Zr<sub>3</sub>N<sub>4</sub> (space group I-43d, No. 220), neutral V<sub>N</sub> defect, supercell size: 28 atoms, chemical potential limit: N-rich by DFT-PBEsol → formation enthalpy 3.85 eV
cubic ZrBaO<sub>3</sub>, neutral V<sub>O</sub> defect, 40-atom cell, chemical potentials of the pure elements by SevenNet-l3i5+D3(BJ) (machine-learned potential) → formation enthalpy 6.38 eV
CuAu-ordered GaInSb<sub>2</sub>, neutral Li<sub>i</sub> defect, 32-atom cell, chemical potentials of the pure elements by DFT-PBE (remark: doubtful: it includes the strain energy of another functional's geometry) → formation enthalpy 0.06 eV
CuPt-ordered GaAlAs2 (space group R3m), neutral Ga-on-As antisite (next to 1 Al and 3 Ga), 64-atom cell, from the pure elements by DFT-PBE (remark: doubtful) → formation enthalpy 2.34 eV
Ge<sub>9</sub>Si (space group Cm, No. 8), neutral V<sub>Ge</sub> defect (site 2 of 9), supercell size: 30 atoms, chemical potential limit: Si-rich by RPBE (remark: doubtful: it includes the strain energy of another functional's geometry) → formation enthalpy 1.07 eV
TiWAs2 (space group Imm2), neutral W vacancy, under +1% of biaxial strain in the (010) plane ({100} on the underlying tetragonal axes), 36-atom cell, from the pure elements by MACE-MPA-0 (machine-learned potential) → formation enthalpy 0.31 eV
PdIrTi<sub>2</sub>Si<sub>4</sub> (space group Pm, No. 6), neutral V<sub>Pd</sub> defect, 32-atom cell, chemical potentials of the pure elements by LAK (remark: doubtful: it includes the strain energy of another functional's geometry) → formation enthalpy 0.55 eV
Al<sub>2</sub>GaSb<sub>3</sub> (space group Cm, No. 8), neutral V<sub>Sb</sub> defect (site 1 of 4), 36-atom cell, chemical potentials of the pure elements by WC (remark: doubtful: it includes the strain energy of another functional's geometry) → formation enthalpy 2.83 eV